Mg4In4SiTe12 (C2), interstitial Ag by r2SCAN+rVV10 -> volume that one added Ag atom takes up 13.1 Å³, change of the cell's net moment with one Ag atom added 0.00 μB
Zn9Ir2Ru (P6_3/mmc, No. 194), (0001) facet by r2SCAN -> surface energy 1.04 J/m2
rosiaite-type strontium metaantimonate, H_{i} by the study of a defect in DD-RSH-CAM (with r2SCAN+rVV10's lattice and size correction) -> formation energy of interstitial H⁺ at the valence-band top, from H2 gas, by DD-RSH-CAM -4.05 eV
Co4ScB4 (P2/c, No. 13) by r2SCAN -> shear modulus 115 GPa, Young's modulus 296 GPa
Ga2Ir2Ge (Pbcn, No. 60) by r2SCAN -> density 12.79 g/cm³, cohesive energy 5.17 eV/atom, states at Fermi level 0.07 per eV per atom
Al2Ni3Si3 (R3m, No. 160) by r2SCAN -> shear modulus 92 GPa, Young's modulus 233 GPa
BaSr(O2)2 (C2/m), (11-2) surface by band alignment in G0W0 (on r2SCAN's bands) -> ionisation energy by G0W0 5.30 eV, electron affinity by G0W0 0.10 eV
eta-Sn4Au (Ccce, No. 68), (130) facet by r2SCAN -> work function 4.14 eV
ReZr7N8 (Fm-3m, No. 225) by PBEsol -> formation energy -1.62 eV/atom
Au8Pt7Ba3 (Cmmm, No. 65), (112) facet by r2SCAN -> work function 4.17 eV
Si29Te (I-4) by r2SCAN -> density 2.54 g/cm³, energy above competing phases 78 meV/atom, cohesive energy 4.52 eV/atom, states at Fermi level 0.17 per eV per atom
SnZr11N16 (Pm, No. 6), neutral V_{N} by r2SCAN -> change of the net moment by a vacancy 0.00 μB
Al8Ga23TiSb32 (Cmm2, No. 35) by r2SCAN+rVV10 (remark: the magnetic order is undecided) -> magnetic moment 0.02 μB/atom
RaRhAl4 (Pmma) by PBEsol -> magnetic moment 0.00 μB/atom
MnCoO2 (I-42d, No. 122) by r2SCAN+U -> volume 12.5 Å³/atom
HgMg38S39 (P4, No. 75) by r2SCAN -> density 2.78 g/cm³, energy above competing phases 37 meV/atom, cohesive energy 3.92 eV/atom
CuBiOI2 (R3m, No. 160) by HSE06+D3 -> formation energy -0.62 eV/atom
BaSr3Ti4O12 (I4mm) by a search for surface states (r2SCAN) (remark: may differ on a face or cut of like energy; a learned potential puts a cut that couldn't be used 0.16 J/m² lower) -> calculated reach of empty surface states into the gap 0.00 eV, calculated reach of filled surface states into the gap 0.11 eV, calculated part of the gap that surface states fill 0.11 eV
GaTi2N (P6_3/mmc, No. 194) by r2SCAN -> bulk modulus 172 GPa [measured: bulk modulus = 189 GPa (hexagonal, fit to compression data up to about 50 GPa)]
potassium aluminium tungstate (KAlW2O8) (P-3m1, No. 164) by r2SCAN -> electronic permittivity by r2SCAN 2.83
MnRh2Zn (Fm-3m) by r2SCAN -> shear modulus 83 GPa, Young's modulus 218 GPa
Co2ZrSi2 (P4/nmm, No. 129) by r2SCAN, from the Fermi surface -> mean plasma frequency 3.58 eV
GaCo2Pr (Pmma, No. 51), (001) facet by RPBE -> adsorption energy of H by RPBE -0.22 eV, adsorption energy of N by RPBE -0.07 eV, adsorption energy of H less that of N by RPBE -0.15 eV
Ba8AuTa15O88P16 (R3, No. 146) by r2SCAN -> magnetic moment 0.00 μB/atom